compound	space group	case	functional	remark	ΔE_f [eV]
GeSi₄	I4₁/a, no. 88	neutral silicon-site vacancy, supercell of 40 atoms, under silicon-rich conditions	DFT (LDA)	doubtful: it includes the strain energy of another functional's geometry	3.60
BaVO2H	P4/mmm	neutral Ba vacancy, 30-atom cell, from the pure elements	r²SCAN+D3(BJ)-ATM	-	5.11
HfS₂Se₂Ti	Pm, no. 6	neutral selenium antisite on the sulfur site (next to 2 Hf and 1 Ti), relative to the pure elements, supercell of 24 atoms	PET-OMAD-S (machine-learned potential)	doubtful: it includes the strain energy of another functional's geometry	0.39
AgHfZn₁₄	Amm2, no. 38	neutral silver antisite on the zinc site (next to 12 Zn), relative to the pure elements, supercell of 32 atoms	DFT-HSE06	doubtful: it includes the strain energy of another functional's geometry	-0.10
Pb3CdSn2S6	P-1	neutral Cd-on-Sn antisite, 36-atom cell, from the pure elements	DFT-PBEsol	-	-0.03
CaMgP	I4/mmm, no. 139	neutral phosphorus-site vacancy, relative to the pure elements, supercell of 30 atoms	r²SCAN+D4	-	3.93
IrCo14Pt	P4/mmm	neutral Co vacancy (site 2 of 5), 32-atom cell, from the pure elements	DFT-r2SCAN	doubtful: it includes the strain energy of another functional's geometry	1.66
Mg3WPt12	P4/mmm	neutral Pt vacancy (site 5 of 5), 32-atom cell, from the pure elements	MS-PBEl	doubtful: it includes the strain energy of another functional's geometry	1.99
NiPtBi2O8	P2/m	neutral Ni-on-Bi antisite, 24-atom cell, from the pure elements	DFT-HSE06	doubtful: it includes the strain energy of another functional's geometry	2.86
ThTa2O7	P-1	neutral O vacancy (site 7 of 7), 40-atom cell, from the pure elements	DFT-HSE06	doubtful: it includes the strain energy of another functional's geometry	5.46
In5Al2P4Sb3	Cm	neutral In vacancy (site 1 of 5), 42-atom cell, from the pure elements	DFT-PBEsol	-	1.33
NiY₂Zn₇	P4̄m2, no. 115	neutral nickel antisite on the zinc site (site 1 of 5), relative to the pure elements, supercell of 30 atoms	DFT-HSE06	doubtful: it includes the strain energy of another functional's geometry	-0.05